{"formula": "Hf0.5Zr0.5O2 in the antipolar Pbca structure, dual-substituted on the cation sublattice with 6.25% Y and 6.25% Ta", "case": "in-plane lattice fixed to the polar phase's (001) plane at 0% biaxial strain, most stable orientation of this phase, one Hf14Zr14Y2Ta2O64 special quasirandom structure", "xc": "DFT (LDA)", "remark": "not checked against measurements", "ΔE vs. polar Pca21 film [meV per formula unit]": -15.1}
{"formula": "a-As2Se3", "case": "reaction As-As + HF → As-F + H-As of one molecule with one As-As bond, at the bond giving the lowest saddle point located", "xc": "r2SCAN+rVV10", "remark": "barely checked against measurements; a learned potential made the glass; probably about 0.2 eV too low, to judge by coupled cluster on molecules", "barrier height from the molecule's lowest-energy configuration adjacent to the bond [eV]": 1.22}
{"formula": "amorphous Ga-Zn oxide (Ga:Zn = 5:1)", "case": "O atom (of a hydroxyl; neighbours Ga at 1.90 Å (which has 4 O), Ga at 1.90 Å (4 O); H at 0.969 Å; 0.97 Å from the defect) at interstitial H (charge +1; as a hydroxyl; nearest metals Ga at 2.5 Å, Ga at 2.5 Å, Ga at 2.8 Å, Zn at 3.1 Å and Zn at 3.3 Å), 1 eV broadening, energy scale calibrated to ZnO's measured peak", "xc": "r2SCAN with half a core hole", "remark": "not checked against measurements; a learned potential made the glass", "σ_peak (O K-edge absorption, 1st of 2 peaks) [Mb]": 1.27, "absolute height of the 2nd of 2 peaks in the oxygen K-edge absorption spectrum [Mb]": 1.28}
{"formula": "zincblende gallium phosphide", "sg": "F-43m", "case": "Ge_i migration, path: the lowest for long-range travel, charge 0", "xc": "DFT-HSE06", "remark": "not checked against measurements", "E_mig [eV]": 0.98}
{"formula": "amorphous 3:1:1 indium-gallium-zinc oxide", "case": "O atom (bonded to 2 In, 1 Ga and 1 Zn; 3.71 Å from the defect) at interstitial H (charge -1; as a hydroxyl; nearest metals Zn at 2.4 Å, Zn at 2.7 Å, In at 2.7 Å, In at 2.9 Å and In at 2.9 Å)", "xc": "LAK on r2SCAN geometries", "remark": "such values missed their lab check; a learned potential made the glass; metals trap two of the electrons, and in HSE06 such forms are almost never as stable as charge +1; includes a lasting rearrangement of the glass", "oxygen-17 quadrupolar coupling C_Q [MHz]": 2.39}
{"formula": "wurtzite ZnO", "sg": "P63mc", "case": "Ag on Zn's site next to Sn on Zn's site, charge +1", "xc": "DFT-r2SCAN", "remark": "such values missed their lab check, which had only other elements", "initial-state Zn 2p core-level shift ΔE_B with respect to the perfect crystal for the atom at 2.8 Å from the defect centre [eV]": 0.67, "initial-state Zn 2p core-level shift ΔE_B with respect to the perfect crystal for the atom at 2.9 Å from the defect centre [eV]": 0.67, "initial-state Zn 2p core-level shift ΔE_B with respect to the perfect crystal for the atom at 4.0 Å from the defect centre [eV]": 1.33, "initial-state Zn 2p core-level binding-energy shift relative to the perfect crystal, averaged over 2 atoms 4.2 Å from the defect center [eV]": 0.08, "initial-state Zn 2p core-level binding-energy shift relative to the perfect crystal, averaged over 2 atoms 4.4 Å from the defect center [eV]": 0.16}
{"formula": "gaseous SiMe2(OSiMe3)2", "case": "name: octamethyltrisiloxane", "xc": "binary-encounter-Bethe (BEB) theory on G0W0 levels//ωB97X-D3(BJ)", "remark": "not checked against measurements", "total ionization cross section at an incident electron energy of 100 eV [Å²]": 37.1, "total ionization cross section at an incident electron energy of 200 eV [Å²]": 29.1, "total ionization cross section at an incident electron energy of 500 eV [Å²]": 16.9, "total ionization cross section at an incident electron energy of 1000 eV [Å²]": 10.2}
{"formula": "theta-alumina", "case": "(Si_Al–Si_Al) defect complex, charge -1, spin 1/2, on the Al site with 4 O at a mean 1.77 Å and the Al site with 6 O at a mean 1.93 Å, about Cs symmetry, nucleus: O with 1 Si at 1.70 Å and 2 Al at 1.82 to 1.88 Å, 1.7 Å from the atom with the most spin, mean of 2 alike", "xc": "r2SCAN on HSE06 geometries", "remark": "this charge is never the stable one", "¹⁷O nuclear quadrupole coupling e²Qq/h [MHz]": 3.34, "Voronoi spin population of the atom [electrons]": 0.084}
{"formula": "amorphous 1:3:2 indium-gallium-zinc oxide", "case": "Ga atom (neighbours O at 1.84, 1.88, 2.05 and 2.08 Å; H at 1.63 Å; nearest metal Zn at 2.89 Å; 1.63 Å from the defect) at an O vacancy holding two H (charge 0; as two H on metals; the missing O was bonded to 2 Ga and 2 Zn; nearest metals Zn at 1.9 Å, Ga at 2.0 Å, Ga at 2.1 Å, Zn at 2.4 Å and Zn at 3.4 Å)", "xc": "LAK on r2SCAN geometries", "remark": "such values missed their lab check; a learned potential made the glass", "gallium-71 quadrupolar coupling C_Q [MHz]": 17.0, "EFG asymmetry parameter η": 0.10}
{"formula": "Hf(NMe2)4 adsorbed on fluorinated anatase TiO2(101), with 5.2 terminal F and 5.2 bridging F per nm²", "case": "molecular adsorption, coverage 0.86 nm⁻²", "xc": "r2SCAN+rVV10", "remark": "not checked against measurements; the gap nearly closes, so it's sensitive to the cell and method; at best metastable, as a reacted form is lower in r2SCAN+rVV10", "energy of adsorption, negative when adsorption is favorable [eV]": -1.95}
{"formula": "the intermediate in the aqueous cleavage of the Al-N bond of Al(OH)2(H2O)-NH2 (a cluster model of AlN) by HF", "case": "3 further explicit waters, etchant at 1 mol/L, a path on which the metal first binds the new group; at this point: with the bond whole and a new group other than water on the metal", "xc": "B3LYP-D4/C-PCM", "Al–N(leaving group) distance [Å]": 2.042, "Al-F bond length (entering group) [Å]": 1.734, "entering group–reaction centre–leaving group bond angle [deg]": 90}
{"formula": "gas-phase protolytic ligand exchange between SnCl4 and HN(CH3)2 forming Sn(N(CH3)2)Cl3 and HCl", "xc": "ωB97M-V//ωB97X-D3(BJ)", "remark": "this method missed its lab check on activation energies; the saddle lies below the separated products", "activation enthalpy at 298 K relative to the separated reactants on the singlet surface [kJ/mol]": 35.2}